Relaxed structures from a DFT study of these cases:
- an N vacancy with added H near the interface of pseudomorphic Al0.25Ga0.75N on GaN(0001)
- an N vacancy near the interface of pseudomorphic Al0.25Ga0.75N on GaN(0001)

They can include metastable forms and reference structures, such as a clean host or a free molecule. Learned potentials proposed many of the starting structures, and made any amorphous part.

A periodic cell (Al20Ga140HN159, charge +1, net moment 1 μB), relaxed in r2SCAN:
320
Lattice="12.7344 0 0 0 11.0283 0 0 0 25.7721" pbc="T T T"
N -0.001 1.837 0.715
N 3.182 1.835 0.668
N 6.366 1.837 0.713
N 9.55 1.835 0.668
N 1.589 4.591 0.714
N 4.776 4.591 0.714
N 7.956 4.591 0.714
N 11.143 4.591 0.714
N -0.001 7.349 0.668
N 6.366 7.349 0.669
N 3.182 7.35 0.714
N 9.55 7.35 0.714
N 1.592 10.105 0.714
N 4.773 10.105 0.713
N 7.959 10.105 0.713
N 11.139 10.105 0.714
Ga 1.596 0.918 1.338
Ga 4.769 0.918 1.337
Ga 7.962 0.918 1.337
Ga 11.136 0.918 1.338
Ga 3.182 3.667 1.338
Ga 6.366 3.673 1.35
Ga 9.549 3.667 1.338
Ga 1.585 6.433 1.338
Ga 4.779 6.432 1.338
Ga 7.952 6.432 1.338
Ga 11.146 6.433 1.338
Ga 3.183 9.186 1.349
Ga 6.366 9.181 1.337
Ga 9.549 9.186 1.349
Ga 12.733 9.18 1.337
Ga 12.733 3.673 1.35
N 1.593 0.913 3.295
N 4.773 0.913 3.293
N 7.959 0.913 3.293
N 11.139 0.913 3.295
N 3.182 3.668 3.295
N 6.366 3.669 3.303
N 9.549 3.668 3.295
N 12.733 3.669 3.304
N 1.588 6.426 3.296
N 4.776 6.427 3.296
N 7.955 6.427 3.296
N 11.143 6.426 3.296
N 3.183 9.181 3.301
N 6.366 9.181 3.294
N 9.548 9.181 3.301
N 12.733 9.179 3.293
Ga 3.184 1.831 3.929
Ga 6.366 1.83 3.928
Ga 9.548 1.831 3.929
Ga 12.733 1.829 3.927
Ga 1.592 4.588 3.929
Ga 4.774 4.588 3.93
Ga 7.958 4.588 3.929
Ga 11.14 4.588 3.929
Ga 3.182 7.343 3.929
Ga 6.366 7.345 3.932
Ga 9.549 7.343 3.929
Ga 12.733 7.343 3.932
Ga 1.59 10.1 3.924
Ga 4.775 10.102 3.927
Ga 7.956 10.102 3.927
Ga 11.141 10.1 3.924
N 3.185 1.83 5.886
N 6.366 1.828 5.887
N 9.547 1.829 5.886
N 12.733 1.824 5.888
N 1.591 4.583 5.89
N 4.774 4.584 5.889
N 7.958 4.584 5.889
N 11.141 4.583 5.89
N -0.001 7.338 5.891
N 3.182 7.338 5.888
N 6.366 7.341 5.889
N 9.55 7.338 5.888
N 1.591 10.094 5.881
N 4.775 10.099 5.885
N 7.957 10.099 5.885
N 11.14 10.094 5.881
Ga 1.596 0.903 6.505
Ga 4.776 0.908 6.516
Ga 7.956 0.908 6.516
Ga 11.135 0.903 6.505
Ga 3.183 3.666 6.52
Ga 6.366 3.665 6.52
Ga 9.549 3.666 6.519
Ga 12.733 3.664 6.514
Ga 1.591 6.42 6.521
Ga 4.775 6.421 6.52
Ga 7.957 6.421 6.52
Ga 11.14 6.42 6.521
Ga 3.184 9.177 6.515
Ga 6.366 9.18 6.517
Ga 9.547 9.177 6.515
Ga 12.733 9.178 6.513
N 1.602 0.895 8.462
N 4.775 0.907 8.475
N 7.956 0.907 8.475
N 11.129 0.895 8.462
N 3.179 3.665 8.485
N 6.365 3.665 8.483
N 9.552 3.665 8.484
N 12.733 3.653 8.485
N 1.59 6.414 8.486
N 4.775 6.418 8.479
N 7.956 6.418 8.479
N 11.142 6.414 8.486
N 3.186 9.172 8.476
N 6.366 9.178 8.476
N 9.545 9.172 8.476
N 12.733 9.173 8.472
Ga 3.185 1.824 9.102
Ga 6.366 1.824 9.108
Ga 9.546 1.824 9.101
Ga 12.733 1.794 9.057
Ga 1.588 4.578 9.109
Ga 4.773 4.584 9.113
Ga 7.958 4.584 9.113
Ga 11.143 4.578 9.108
Ga 3.186 7.336 9.108
Ga 6.366 7.341 9.108
Ga 9.546 7.336 9.108
Ga 12.733 7.339 9.106
Ga 1.593 10.088 9.099
Ga 4.776 10.098 9.107
Ga 7.955 10.098 9.106
Ga 11.139 10.088 9.099
N 12.733 1.745 11.013
N 3.183 1.83 11.062
N 6.366 1.827 11.068
N 9.549 1.829 11.062
N 1.568 4.568 11.104
N 4.765 4.584 11.078
N 7.966 4.584 11.077
N 11.163 4.568 11.103
N -0.001 7.339 11.066
N 3.182 7.329 11.069
N 6.366 7.343 11.066
N 9.55 7.329 11.069
N 1.594 10.081 11.058
N 4.777 10.102 11.067
N 7.955 10.102 11.067
N 11.138 10.081 11.058
Ga 12.732 3.561 11.612
Ga 1.61 0.883 11.68
Ga 4.775 0.911 11.703
Ga 7.956 0.911 11.703
Ga 11.122 0.882 11.68
Ga 3.177 3.661 11.708
Ga 6.365 3.665 11.692
Ga 9.554 3.661 11.707
Ga 1.585 6.428 11.703
Ga 4.778 6.425 11.706
Ga 7.954 6.424 11.706
Ga 11.147 6.428 11.702
Ga 3.189 9.174 11.687
Ga 6.366 9.182 11.704
Ga 9.543 9.174 11.687
Ga 12.733 9.178 11.698
N 1.644 0.913 13.643
N 11.087 0.911 13.643
N 6.366 3.68 13.643
N 3.194 9.201 13.637
N 9.537 9.199 13.637
N 4.741 0.954 13.665
N 7.991 0.953 13.665
N 3.139 3.656 13.678
N 9.593 3.656 13.677
N 1.573 6.501 13.665
N 4.807 6.453 13.669
N 7.925 6.452 13.669
N 11.16 6.499 13.665
N 6.366 9.162 13.667
N 12.733 9.163 13.662
H 0.004 4.298 14.022
Ga 12.732 1.752 14.205
Al 3.178 1.843 14.276
Ga 6.366 1.843 14.289
Al 9.553 1.842 14.275
Ga 4.782 4.604 14.292
Ga 7.949 4.604 14.292
Al -0.001 7.378 14.281
Ga 3.21 7.384 14.291
Al 6.366 7.361 14.275
Ga 9.523 7.382 14.291
Ga 1.6 10.091 14.286
Ga 4.78 10.125 14.285
Ga 7.952 10.124 14.284
Ga 11.132 10.09 14.286
Ga 1.678 4.722 14.365
Ga 11.056 4.719 14.363
N -0.001 1.91 16.165
N 3.184 1.85 16.163
N 6.366 1.883 16.241
N 9.549 1.85 16.163
N 4.805 4.586 16.241
N 7.927 4.585 16.241
N -0.001 7.364 16.17
N 3.185 7.402 16.244
N 6.366 7.36 16.166
N 9.548 7.401 16.244
N 1.621 10.104 16.237
N 4.744 10.102 16.238
N 7.988 10.102 16.238
N 11.111 10.104 16.237
N 1.573 4.6 16.272
N 11.161 4.599 16.27
Ga 1.596 0.94 16.833
Ga 11.136 0.939 16.833
Al -0.001 3.692 16.841
Al 6.366 3.683 16.849
Al 3.186 9.206 16.849
Al 9.546 9.206 16.849
Ga 4.77 0.93 16.852
Ga 7.962 0.929 16.851
Ga 3.198 3.67 16.868
Ga 9.535 3.67 16.867
Ga 4.783 6.448 16.856
Ga 7.949 6.447 16.856
Ga 1.587 6.472 16.877
Ga 11.146 6.471 16.876
Ga -0.001 9.2 16.855
Ga 6.366 9.192 16.851
N 6.366 3.684 18.735
N 12.733 3.682 18.724
N 3.182 9.2 18.735
N 9.55 9.2 18.735
N 4.74 0.946 18.802
N 7.992 0.946 18.802
N 1.618 0.951 18.786
N 11.114 0.951 18.786
N 3.184 3.645 18.81
N 9.548 3.646 18.809
N 1.557 6.464 18.816
N 4.807 6.46 18.806
N 7.925 6.46 18.806
N 11.175 6.464 18.815
N 6.366 9.16 18.803
N 12.733 9.162 18.804
Al 3.181 1.843 19.411
Al 9.551 1.843 19.411
Ga -0.001 1.853 19.414
Ga 6.366 1.852 19.415
Ga 1.584 4.599 19.417
Ga 4.783 4.6 19.42
Ga 7.95 4.6 19.42
Ga 11.148 4.599 19.416
Al -0.001 7.365 19.424
Ga 3.186 7.371 19.422
Al 6.366 7.361 19.414
Ga 9.546 7.37 19.421
Ga 1.596 10.118 19.411
Ga 4.77 10.114 19.415
Ga 7.962 10.114 19.415
Ga 11.136 10.117 19.411
N 3.181 1.841 21.296
N 9.552 1.841 21.295
N -0.001 7.359 21.304
N 6.366 7.357 21.299
N -0.001 1.881 21.365
N 6.366 1.881 21.367
N 1.557 4.58 21.367
N 4.807 4.581 21.371
N 7.925 4.58 21.37
N 11.175 4.581 21.367
N 3.183 7.396 21.371
N 9.549 7.396 21.371
N 1.623 10.097 21.364
N 4.742 10.095 21.368
N 7.99 10.095 21.367
N 11.108 10.097 21.364
Ga 1.597 0.928 21.977
Ga 4.767 0.927 21.976
Ga 7.965 0.927 21.976
Ga 11.135 0.928 21.977
Ga 3.182 3.672 21.976
Al 6.366 3.68 21.979
Ga 9.55 3.672 21.976
Al 12.733 3.68 21.978
Ga 1.584 6.441 21.979
Ga 4.782 6.442 21.979
Ga 7.95 6.441 21.979
Ga 11.148 6.442 21.979
Ga -0.001 9.19 21.977
Al 3.182 9.196 21.977
Ga 6.366 9.187 21.977
Al 9.55 9.196 21.977
N 1.625 0.94 23.93
N 4.739 0.94 23.929
N 7.993 0.94 23.929
N 11.107 0.94 23.93
N 3.182 3.636 23.929
N 9.55 3.636 23.929
N 6.366 3.677 23.868
N 12.733 3.677 23.867
N 1.556 6.454 23.931
N 4.809 6.454 23.931
N 7.923 6.454 23.931
N 11.176 6.454 23.931
N 3.182 9.192 23.867
N 6.366 9.151 23.93
N 9.55 9.192 23.867
N 12.733 9.152 23.93
Ga -0.001 1.843 24.536
Al 3.183 1.839 24.543
Ga 6.366 1.843 24.534
Al 9.55 1.838 24.543
Ga 1.587 4.593 24.535
Ga 4.778 4.593 24.535
Ga 7.954 4.593 24.535
Ga 11.145 4.593 24.535
Al -0.001 7.353 24.543
Ga 3.183 7.357 24.535
Al 6.366 7.353 24.544
Ga 9.55 7.357 24.535
Ga 1.594 10.108 24.535
Ga 4.77 10.108 24.534
Ga 7.962 10.108 24.534
Ga 11.137 10.108 24.535

A periodic cell (Al20Ga140HN159, charge -2), relaxed in r2SCAN:
320
Lattice="12.7344 0 0 0 11.0283 0 0 0 25.7721" pbc="T T T"
N 0 1.84 0.705
N 3.185 1.837 0.662
N 6.367 1.839 0.71
N 9.55 1.837 0.663
N 1.591 4.594 0.706
N 4.778 4.594 0.708
N 7.957 4.595 0.709
N 11.144 4.594 0.706
N 0 7.353 0.662
N 3.184 7.355 0.707
N 6.367 7.353 0.664
N 9.55 7.355 0.709
N 1.594 10.108 0.706
N 4.775 10.108 0.709
N 7.96 10.108 0.712
N 11.14 10.108 0.708
Ga 1.597 0.922 1.331
Ga 4.771 0.921 1.335
Ga 7.964 0.922 1.336
Ga 11.138 0.922 1.333
Ga 0 3.676 1.342
Ga 3.184 3.67 1.331
Ga 6.368 3.676 1.345
Ga 9.551 3.67 1.332
Ga 1.587 6.437 1.331
Ga 4.781 6.437 1.333
Ga 7.954 6.437 1.334
Ga 11.147 6.436 1.331
Ga 0 9.186 1.332
Ga 3.184 9.191 1.345
Ga 6.367 9.184 1.338
Ga 9.551 9.191 1.348
N 1.597 0.921 3.283
N 4.779 0.921 3.287
N 7.964 0.921 3.288
N 11.144 0.922 3.285
N 0.003 3.678 3.29
N 3.189 3.675 3.284
N 6.372 3.677 3.292
N 9.553 3.675 3.285
N 1.594 6.439 3.283
N 4.782 6.438 3.284
N 7.959 6.438 3.286
N 11.146 6.438 3.283
N 0.003 9.194 3.284
N 3.187 9.196 3.293
N 6.371 9.191 3.291
N 9.554 9.195 3.296
Ga 0.004 1.839 3.927
Ga 3.187 1.837 3.929
Ga 6.371 1.839 3.933
Ga 9.555 1.839 3.933
Ga 1.597 4.599 3.923
Ga 4.781 4.599 3.925
Ga 7.963 4.599 3.929
Ga 11.145 4.599 3.925
Ga 0.002 7.359 3.926
Ga 3.189 7.356 3.926
Ga 6.371 7.355 3.938
Ga 9.553 7.356 3.93
Ga 1.594 10.113 3.933
Ga 4.78 10.112 3.935
Ga 7.962 10.113 3.937
Ga 11.147 10.113 3.935
N 0.007 1.84 5.873
N 3.191 1.835 5.873
N 6.375 1.842 5.882
N 9.558 1.839 5.878
N 1.603 4.603 5.869
N 4.789 4.603 5.871
N 7.965 4.603 5.875
N 11.147 4.603 5.87
N 0.003 7.365 5.868
N 3.195 7.362 5.872
N 6.374 7.358 5.885
N 9.553 7.361 5.877
N 1.597 10.114 5.882
N 4.783 10.113 5.884
N 7.965 10.114 5.886
N 11.149 10.116 5.884
Ga 1.597 0.924 6.53
Ga 4.783 0.923 6.531
Ga 7.967 0.924 6.534
Ga 11.152 0.926 6.533
Ga 0.008 3.682 6.512
Ga 3.2 3.676 6.506
Ga 6.376 3.681 6.528
Ga 9.555 3.679 6.517
Ga 1.597 6.45 6.506
Ga 4.78 6.439 6.527
Ga 7.967 6.439 6.531
Ga 11.148 6.444 6.516
Ga 0.005 9.197 6.535
Ga 3.188 9.197 6.534
Ga 6.374 9.195 6.534
Ga 9.559 9.196 6.537
N 0.016 3.691 8.447
N 3.215 3.669 8.437
N 1.598 6.465 8.439
N 1.597 0.928 8.473
N 4.788 0.92 8.477
N 7.97 0.924 8.48
N 11.156 0.932 8.477
N 6.382 3.68 8.474
N 9.552 3.676 8.452
N 4.781 6.44 8.472
N 7.97 6.441 8.476
N 11.149 6.453 8.451
N 0.006 9.201 8.481
N 3.189 9.2 8.482
N 6.376 9.195 8.481
N 9.562 9.2 8.486
Ga 3.191 1.842 9.121
Ga 6.378 1.843 9.129
Ga 9.565 1.849 9.129
Ga 0.013 1.864 9.135
Ga 1.629 4.617 9.052
Ga 4.785 4.599 9.119
Ga 7.976 4.601 9.126
Ga 11.145 4.609 9.09
Ga 0.004 7.355 9.127
Ga 3.185 7.356 9.129
Ga 6.375 7.354 9.125
Ga 9.566 7.357 9.136
Ga 1.595 10.123 9.139
Ga 4.783 10.114 9.132
Ga 7.968 10.116 9.133
Ga 11.156 10.126 9.14
N 1.708 4.646 10.948
N 11.136 4.608 10.99
N 3.195 1.833 11.059
N 6.38 1.837 11.078
N 9.566 1.845 11.071
N 0.02 1.877 11.078
N 4.807 4.601 11.06
N 7.976 4.604 11.069
N 0.001 7.346 11.07
N 3.192 7.361 11.075
N 6.374 7.356 11.07
N 9.562 7.36 11.082
N 1.592 10.122 11.084
N 4.784 10.11 11.079
N 7.966 10.116 11.081
N 11.16 10.132 11.088
Ga 4.78 0.922 11.724
Ga 7.982 0.93 11.729
Ga 11.177 0.958 11.748
Ga 3.211 3.675 11.711
Ga 6.388 3.682 11.713
Ga 9.588 3.694 11.72
Ga 0.132 3.763 11.709
Ga 1.596 6.415 11.724
Ga 4.78 6.432 11.717
Ga 7.969 6.439 11.723
Ga 0.007 9.18 11.732
Ga 3.181 9.192 11.72
Ga 6.375 9.191 11.723
Ga 9.569 9.2 11.721
Ga 1.589 0.944 11.763
Ga 11.149 6.396 11.751
H 12.174 4.312 13.099
N 3.3 3.586 13.649
N 1.638 0.9 13.7
N 4.765 0.899 13.681
N 8.002 0.933 13.686
N 11.159 0.987 13.695
N 9.465 3.631 13.668
N 6.375 3.67 13.655
N 1.52 6.343 13.674
N 4.802 6.441 13.675
N 7.915 6.461 13.682
N 11.123 6.454 13.706
N 0 9.124 13.687
N 3.176 9.139 13.663
N 6.371 9.146 13.68
N 9.558 9.216 13.663
Ga 1.478 4.281 14.146
Al 3.193 1.808 14.27
Ga 6.374 1.834 14.288
Al 9.575 1.853 14.285
Ga 4.785 4.581 14.291
Ga 7.944 4.6 14.295
Ga 3.134 7.277 14.284
Al 6.355 7.347 14.28
Al 12.711 7.293 14.277
Ga 9.549 7.364 14.298
Ga 1.585 10.099 14.293
Ga 4.763 10.077 14.291
Ga 7.962 10.113 14.293
Ga 11.172 10.146 14.289
Ga 0.047 2.115 14.381
Ga 11.129 4.463 14.366
N 3.183 1.817 16.178
N 9.544 1.835 16.192
N 1.544 4.552 16.238
N 6.353 7.345 16.18
N 12.718 7.338 16.184
N 3.169 7.364 16.248
N 6.361 1.867 16.254
N 4.797 4.567 16.258
N 7.904 4.575 16.264
N 9.525 7.397 16.265
N 1.621 10.065 16.261
N 4.736 10.074 16.256
N 7.978 10.089 16.257
N 11.103 10.081 16.256
N 0.001 1.821 16.376
N 11.112 4.6 16.361
Ga 4.762 0.911 16.844
Ga 7.96 0.921 16.849
Ga 3.154 3.661 16.826
Al 6.35 3.669 16.849
Al 12.71 3.662 16.821
Ga 1.567 6.391 16.818
Ga 4.765 6.422 16.844
Al 3.173 9.164 16.839
Ga 6.359 9.175 16.848
Al 9.541 9.191 16.846
Ga 12.728 9.168 16.843
Ga 1.599 0.895 16.863
Ga 11.133 0.908 16.866
Ga 9.52 3.664 16.882
Ga 7.941 6.431 16.853
Ga 11.123 6.446 16.867
N 6.355 3.667 18.748
N 3.179 9.175 18.742
N 9.54 9.188 18.748
N 1.633 0.92 18.837
N 4.739 0.927 18.814
N 7.981 0.931 18.819
N 11.088 0.924 18.839
N 3.176 3.626 18.809
N 9.525 3.625 18.846
N 12.722 3.674 18.751
N 1.548 6.444 18.807
N 4.8 6.443 18.813
N 7.914 6.446 18.821
N 11.162 6.463 18.839
N 6.36 9.143 18.815
N 12.727 9.146 18.816
Al 3.181 1.831 19.409
Ga 6.359 1.836 19.409
Al 9.538 1.827 19.424
Ga 12.729 1.838 19.387
Ga 1.574 4.582 19.394
Ga 4.765 4.582 19.402
Ga 7.937 4.587 19.418
Ga 11.138 4.589 19.396
Ga 3.17 7.344 19.4
Al 6.356 7.344 19.409
Al 12.73 7.347 19.409
Ga 9.539 7.357 19.415
Ga 1.593 10.094 19.409
Ga 4.761 10.096 19.404
Ga 7.955 10.101 19.409
Ga 11.13 10.097 19.413
N 3.183 1.834 21.306
N 9.541 1.831 21.317
N 6.359 7.348 21.304
N 12.732 7.347 21.306
N 6.361 1.871 21.376
N 12.729 1.87 21.368
N 1.554 4.571 21.37
N 4.802 4.571 21.372
N 7.915 4.574 21.382
N 11.167 4.572 21.373
N 3.178 7.384 21.37
N 9.54 7.388 21.381
N 1.621 10.081 21.377
N 4.737 10.084 21.372
N 7.985 10.085 21.376
N 11.104 10.081 21.38
Ga 1.592 0.918 21.96
Ga 4.764 0.917 21.969
Ga 7.957 0.917 21.974
Ga 11.135 0.917 21.965
Ga 3.176 3.665 21.965
Al 6.358 3.672 21.972
Ga 9.545 3.666 21.967
Al 12.728 3.67 21.96
Ga 1.581 6.429 21.965
Ga 4.774 6.431 21.966
Ga 7.944 6.434 21.972
Ga 11.143 6.432 21.963
Al 3.179 9.183 21.969
Ga 6.36 9.178 21.968
Al 9.544 9.187 21.975
Ga 12.73 9.176 21.97
N 1.625 0.937 23.926
N 4.738 0.935 23.93
N 7.989 0.936 23.934
N 11.105 0.936 23.929
N 3.181 3.633 23.928
N 9.546 3.634 23.93
N 6.362 3.672 23.868
N 12.731 3.673 23.861
N 1.554 6.45 23.928
N 4.808 6.451 23.928
N 7.92 6.451 23.933
N 11.174 6.452 23.928
N 6.364 9.147 23.93
N 12.732 9.147 23.931
N 3.182 9.187 23.866
N 9.546 9.189 23.87
Al 3.181 1.835 24.534
Ga 6.364 1.839 24.529
Al 9.549 1.836 24.535
Ga 12.732 1.84 24.523
Ga 1.585 4.59 24.523
Ga 4.775 4.591 24.527
Ga 7.952 4.59 24.527
Ga 11.144 4.591 24.523
Al 12.732 7.35 24.535
Ga 3.181 7.353 24.526
Al 6.364 7.35 24.538
Ga 9.548 7.354 24.527
Ga 1.593 10.105 24.524
Ga 4.769 10.104 24.528
Ga 7.959 10.104 24.531
Ga 11.136 10.106 24.527

A periodic cell (Al20Ga140HN159, charge -2), relaxed in r2SCAN:
320
Lattice="12.7344 0 0 0 11.0283 0 0 0 25.7721" pbc="T T T"
N 3.178 1.839 0.658
N 6.36 1.841 0.705
N 9.543 1.838 0.658
N 12.728 1.84 0.702
N 1.584 4.594 0.702
N 4.771 4.595 0.705
N 7.95 4.595 0.705
N 11.138 4.594 0.702
N 3.178 7.354 0.705
N 6.361 7.353 0.662
N 9.544 7.354 0.705
N 12.728 7.352 0.657
N 1.588 10.108 0.706
N 4.768 10.109 0.706
N 7.953 10.109 0.704
N 11.133 10.108 0.704
Ga 1.59 0.922 1.33
Ga 4.763 0.922 1.332
Ga 7.957 0.922 1.331
Ga 11.13 0.922 1.328
Ga 3.177 3.671 1.33
Ga 6.36 3.676 1.344
Ga 9.544 3.671 1.329
Ga 12.728 3.676 1.34
Ga 1.58 6.435 1.329
Ga 4.773 6.435 1.333
Ga 7.947 6.436 1.333
Ga 11.141 6.436 1.33
Ga 3.178 9.189 1.343
Ga 6.36 9.184 1.333
Ga 9.543 9.19 1.342
Ga 12.727 9.183 1.329
N 1.587 0.915 3.283
N 4.766 0.915 3.285
N 7.951 0.915 3.283
N 11.132 0.915 3.281
N 3.176 3.671 3.282
N 6.358 3.672 3.294
N 9.541 3.67 3.281
N 12.726 3.671 3.288
N 1.582 6.428 3.282
N 4.769 6.429 3.288
N 7.948 6.429 3.286
N 11.136 6.43 3.283
N 3.178 9.183 3.292
N 6.359 9.183 3.286
N 9.541 9.184 3.29
N 12.727 9.18 3.281
Ga 3.177 1.836 3.931
Ga 6.359 1.833 3.931
Ga 9.541 1.834 3.927
Ga 12.726 1.831 3.925
Ga 1.585 4.59 3.928
Ga 4.765 4.59 3.934
Ga 7.951 4.59 3.93
Ga 11.133 4.59 3.927
Ga 3.174 7.343 3.933
Ga 6.359 7.347 3.935
Ga 9.543 7.345 3.929
Ga 12.728 7.344 3.933
Ga 1.584 10.102 3.924
Ga 4.768 10.105 3.93
Ga 7.95 10.105 3.929
Ga 11.135 10.102 3.922
N 3.179 1.834 5.877
N 6.358 1.83 5.88
N 9.537 1.831 5.871
N 12.725 1.825 5.87
N 1.582 4.584 5.874
N 4.763 4.585 5.884
N 7.948 4.586 5.878
N 11.132 4.585 5.873
N 3.172 7.337 5.882
N 6.358 7.344 5.883
N 9.541 7.341 5.878
N 12.728 7.337 5.88
N 1.585 10.094 5.87
N 4.767 10.101 5.879
N 7.949 10.102 5.878
N 11.133 10.094 5.868
Ga 1.588 0.905 6.512
Ga 4.766 0.911 6.528
Ga 7.95 0.912 6.528
Ga 11.128 0.904 6.51
Ga 3.167 3.67 6.539
Ga 6.357 3.668 6.532
Ga 9.542 3.667 6.527
Ga 12.725 3.665 6.523
Ga 1.582 6.413 6.54
Ga 4.766 6.423 6.531
Ga 7.95 6.423 6.529
Ga 11.134 6.42 6.529
Ga 3.175 9.176 6.526
Ga 6.358 9.183 6.529
Ga 9.542 9.179 6.524
Ga 12.725 9.177 6.52
N 1.599 0.894 8.445
N 11.116 0.895 8.444
N 4.768 0.909 8.473
N 7.947 0.91 8.473
N 3.159 3.671 8.486
N 6.356 3.667 8.479
N 9.54 3.665 8.467
N 12.719 3.651 8.46
N 1.58 6.4 8.487
N 4.768 6.42 8.475
N 7.948 6.419 8.473
N 11.134 6.416 8.47
N 3.18 9.168 8.471
N 6.358 9.181 8.475
N 9.538 9.175 8.47
N 12.724 9.173 8.462
Ga 3.171 1.83 9.121
Ga 6.357 1.828 9.128
Ga 9.545 1.829 9.119
Ga 12.724 1.801 9.084
Ga 4.757 4.583 9.132
Ga 7.956 4.582 9.131
Ga 11.141 4.572 9.138
Ga 3.17 7.328 9.129
Ga 6.358 7.341 9.123
Ga 9.544 7.335 9.121
Ga 12.726 7.335 9.123
Ga 1.583 10.09 9.11
Ga 4.765 10.1 9.125
Ga 7.951 10.102 9.123
Ga 11.135 10.095 9.116
Ga 1.549 4.559 9.182
N 12.725 1.731 10.979
N 1.593 10.065 11.046
N 3.176 1.836 11.058
N 6.359 1.832 11.075
N 9.547 1.833 11.06
N 1.519 4.544 11.134
N 4.76 4.588 11.073
N 7.956 4.587 11.078
N 11.133 4.583 11.062
N 3.175 7.322 11.071
N 9.537 7.34 11.061
N 12.73 7.336 11.059
N 6.36 7.35 11.068
N 4.769 10.107 11.073
N 7.949 10.11 11.071
N 11.13 10.076 11.059
Ga 1.587 0.883 11.682
Ga 4.755 0.926 11.725
Ga 7.961 0.926 11.719
Ga 11.14 0.893 11.702
Ga 3.145 3.679 11.749
Ga 6.358 3.676 11.714
Ga 9.569 3.676 11.745
Ga 1.571 6.395 11.74
Ga 4.77 6.423 11.722
Ga 7.953 6.426 11.718
Ga 11.139 6.417 11.715
Ga 3.179 9.165 11.706
Ga 6.361 9.19 11.719
Ga 9.541 9.176 11.708
Ga 12.729 9.168 11.713
Ga 12.633 3.521 11.925
N 1.682 0.834 13.615
N 11.148 6.55 13.649
N 3.218 9.185 13.647
N 9.528 9.207 13.65
N 11.091 0.9 13.656
N 4.737 0.974 13.68
N 7.994 0.968 13.675
N 3.191 3.704 13.676
N 6.395 3.701 13.656
N 9.629 3.678 13.691
N 1.594 6.53 13.676
N 4.828 6.466 13.676
N 7.925 6.463 13.674
N -0.001 9.163 13.669
N 6.369 9.176 13.677
Ga 0.05 1.884 14.101
Ga 11.455 4.659 14.235
Al 3.126 1.894 14.26
Ga 6.365 1.866 14.283
Al 9.584 1.872 14.266
Ga 4.774 4.607 14.281
Ga 8.018 4.602 14.284
Al 0.002 7.366 14.271
Ga 3.208 7.362 14.293
Al 6.375 7.367 14.276
Ga 9.544 7.369 14.284
Ga 1.608 10.082 14.275
Ga 4.772 10.144 14.281
Ga 7.961 10.14 14.284
Ga 11.139 10.108 14.285
Ga 1.391 4.671 14.402
H 1.119 3.048 14.527
N 3.17 1.865 16.169
N 6.362 1.893 16.249
N 9.54 1.851 16.169
N 12.693 1.879 16.223
N 7.933 4.593 16.248
N 0.004 7.376 16.179
N 6.371 7.372 16.176
N 1.623 10.104 16.246
N 4.745 10.117 16.247
N 7.986 10.11 16.249
N 11.102 10.096 16.25
N 4.821 4.598 16.251
N 11.173 4.596 16.273
N 3.199 7.42 16.26
N 9.548 7.404 16.251
N 1.599 4.652 16.395
Ga 7.963 0.944 16.837
Ga 11.135 0.939 16.825
Ga 1.563 0.954 16.805
Ga 4.753 0.951 16.831
Al 0.01 3.692 16.822
Al 6.374 3.696 16.835
Ga 9.569 3.69 16.823
Ga 7.958 6.448 16.84
Ga 11.153 6.443 16.836
Ga 4.784 6.452 16.846
Al 3.186 9.218 16.841
Ga 6.364 9.204 16.84
Al 9.547 9.202 16.839
Ga 12.73 9.203 16.84
Ga 3.192 3.699 16.85
Ga 1.596 6.49 16.885
N 6.368 3.691 18.737
N 12.731 3.683 18.744
N 3.184 9.21 18.741
N 9.543 9.203 18.739
N 11.098 0.947 18.808
N 1.619 0.953 18.793
N 4.738 0.953 18.803
N 7.985 0.951 18.806
N 3.196 3.647 18.828
N 9.546 3.648 18.808
N 1.559 6.492 18.849
N 4.808 6.468 18.815
N 7.923 6.465 18.809
N 11.175 6.472 18.814
N 6.364 9.166 18.808
N 12.729 9.171 18.811
Al 3.176 1.85 19.398
Ga 6.362 1.859 19.396
Al 9.546 1.851 19.397
Ga 12.727 1.855 19.389
Ga 1.586 4.608 19.381
Ga 4.783 4.605 19.406
Ga 7.956 4.602 19.398
Ga 11.147 4.602 19.387
Ga 3.188 7.381 19.414
Al 6.367 7.365 19.402
Ga 9.55 7.37 19.4
Al 12.727 7.375 19.414
Ga 1.592 10.127 19.394
Ga 4.769 10.125 19.399
Ga 7.96 10.121 19.399
Ga 11.131 10.123 19.398
N 3.178 1.844 21.297
N 9.544 1.847 21.296
N 6.365 7.363 21.298
N 12.726 7.366 21.308
N 6.362 1.887 21.365
N 12.729 1.883 21.364
N 1.556 4.587 21.362
N 4.808 4.588 21.373
N 7.922 4.586 21.367
N 11.171 4.587 21.364
N 3.185 7.404 21.378
N 9.545 7.4 21.368
N 1.621 10.101 21.365
N 4.739 10.102 21.367
N 7.987 10.1 21.367
N 11.103 10.099 21.368
Ga 1.591 0.932 21.96
Ga 4.764 0.933 21.962
Ga 7.96 0.933 21.961
Ga 11.131 0.932 21.959
Ga 3.178 3.679 21.955
Al 6.364 3.686 21.965
Ga 9.548 3.679 21.958
Al 12.731 3.686 21.955
Ga 1.582 6.445 21.957
Ga 4.78 6.447 21.967
Ga 7.949 6.445 21.962
Ga 11.143 6.444 21.962
Al 3.179 9.203 21.966
Ga 6.363 9.193 21.963
Al 9.546 9.199 21.964
Ga 12.729 9.196 21.964
N 1.621 0.945 23.924
N 4.735 0.945 23.924
N 7.987 0.944 23.924
N 11.101 0.944 23.923
N 3.179 3.641 23.921
N 9.545 3.641 23.923
N 6.362 3.681 23.862
N 12.729 3.681 23.856
N 1.552 6.459 23.923
N 4.806 6.459 23.928
N 7.918 6.458 23.925
N 11.171 6.458 23.925
N 3.178 9.198 23.863
N 6.361 9.155 23.925
N 9.544 9.195 23.861
N 12.729 9.157 23.926
Al 3.178 1.843 24.53
Ga 6.362 1.847 24.523
Al 9.545 1.843 24.53
Ga 12.728 1.848 24.519
Ga 1.583 4.598 24.518
Ga 4.773 4.597 24.522
Ga 7.95 4.598 24.523
Ga 11.141 4.597 24.52
Ga 3.178 7.361 24.522
Al 6.362 7.357 24.535
Ga 9.545 7.361 24.523
Al 12.729 7.356 24.529
Ga 1.59 10.113 24.524
Ga 4.766 10.113 24.524
Ga 7.957 10.112 24.523
Ga 11.133 10.113 24.522
